Computed values

| compound | space group | method | vt (polycrystal) [km/s] | Debye temperature from elastic wave velocities [K] |
|---|---|---|---|---|
| orthorhombic Sc5PBi2As2 | Imm2, orthorhombic | PET-OMat-S (machine-learned potential) | 2.549 | 297.5 |
| monoclinic ordered ZrTe0.75Se0.25 | Pm, monoclinic | r2SCAN | 2.641 | 304.4 |
| monoclinic NaLiTaNbTe4 | C2/m, monoclinic | PET-MAD-S 1.6 (machine-learned potential) | 2.137 | 244.0 |
| trigonal CoPdNi4 | P3m1, trigonal | PBEsol | 3.203 | 475.7 |
| monoclinic Y4Lu4C3N | C2/m, monoclinic | PET-MAD-S 1.6 (machine-learned potential) | 2.177 | 258.2 |
| PdPtNi4B2 | Amm2 | PET-OMat-S (machine-learned potential) | 2.257 | 345.2 |
| RhCo | P-3m1 | PBEsol | 3.545 | 510.6 |
| monoclinic Sc7TiMo2Al6 | C2, monoclinic | PET-OMAD-S (machine-learned potential) | 3.240 | 409.1 |
| Cd2MgZnO4 | P1 | MACE-MPA-0 (machine-learned potential) | 2.311 | 318.5 |
| tetragonal HfTiGe2Se8 | I-4, tetragonal | PET-MAD-S 1.6 (machine-learned potential) | 2.078 | 247.6 |
| monoclinic Y2AlGaO6 | P2_1/c, monoclinic | MACE-MPA-0+D3(BJ) (machine-learned potential) | 4.178 | 628.3 |
| LiCdHgGaTe4 | I-4 | PBEsol | 1.507 | 158.8 |
| Lu5ScHf2N8 | Immm | PET-OMat-S (machine-learned potential) | 3.662 | 516.4 |
| tetragonal Rh4Ni2In2BC | I4/mmm, tetragonal | HSE06 | 2.430 | 348.2 |
| triclinic Y3GaSe4S2 | P1, triclinic | MACE-MPA-0 (machine-learned potential) | 2.245 | 254.2 |
| triclinic Au2Ag8InSn | P-1, triclinic | PET-MAD-S 1.6 (machine-learned potential) | 1.298 | 165.8 |
| hexagonal CrMoPt6 | P-6m2, hexagonal | MACE-MPA-0 (machine-learned potential) | 2.250 | 303.7 |
| Hf7ZrSi2C4 | Cm | PET-MAD-S 1.6 (machine-learned potential) | 3.186 | 422.3 |
| monoclinic HgZn4SeTe4 | Cm, monoclinic | PBEsol | 1.883 | 206.8 |
| RbK3Na2Li2Te4 | Fmm2 | PET-OMat-S (machine-learned potential) | 1.734 | 177.3 |
| hexagonal Zr12C6AsP2Se3 | P-62m, hexagonal | SevenNet-0 (machine-learned potential) | 3.420 | 446.5 |
| Ag2Ga4As2Se3S | C2 | PET-OMat-S (machine-learned potential) | 2.125 | 243.3 |
| orthorhombic V3WIr4 | Imm2, orthorhombic | PET-OMat-S (machine-learned potential) | 2.533 | 348.7 |
| monoclinic Mg3ZnC4N8 | C2, monoclinic | PET-OMat-S (machine-learned potential) | 2.835 | 393.6 |